First-principles data

| Formula | Symmetry | Case | Functional | Remark | Result |
|---|---|---|---|---|---|
| Al4ZrC4 | #164 | - | LAK | - | density of states N(E) averaged over approximately E_F ± 0.4 eV 0.097 states/eV per atom |
| RuCo2Pd2Si10 | #107 | under 12 GPa pressure | revTPSS | - | density of states N(E) averaged over approximately E_F ± 0.4 eV 0.270 states/eV per atom |
| HfNbN2 | C2/m | R-3m order | r2SCAN meta-GGA | - | density of states N(E) averaged over approximately E_F ± 0.4 eV 0.323 states/eV per atom |
| NbMo2WS8 | Imm2 | - | optB88-vdW | doubtful | density of states N(E) averaged over approximately E_F ± 0.4 eV 0.236 states/eV per atom |
| CrTaN2 | #123 | ferromagnetic (001) sheets with alternating magnetization | DFT (PBE) | - | density of states N(E) averaged over approximately E_F ± 0.4 eV 0.508 states/eV per atom; maximum atom-resolved spin moment 2.396 μB; energy referenced to the state obtained from a ferromagnetic (FM) initial guess 97.25 meV per Cr atom |
| VHfTaC3 | #164 | P-3m1-type order, 0% pairs of dissimilar atoms | DFT (PBE) | - | density of states N(E) averaged over approximately E_F ± 0.4 eV 0.320 states/eV per atom; ΔE relative to the P-3m1 ordered structure (33% unlike pairs) 18.29 meV/atom |
| WHfS2Se2 | #6 | using the WMoS2Se2 cell parameters | optB88-vdW | - | density of states N(E) averaged over approximately E_F ± 0.4 eV 0.506 states/eV per atom |
| Ta2TiVO8 | #44 | - | PW91 | - | density of states N(E) averaged over approximately E_F ± 0.4 eV 0.373 states/eV per atom; spin polarization P close to the Fermi level 80.02 %; maximum atom-resolved spin moment 1.874 μB |